- TiTaIrNi5 (No. 25), -1.5% biaxial strain in the (010) plane, other dimensions held: DFT (LDA) calculated bandgap energy 0.0 eV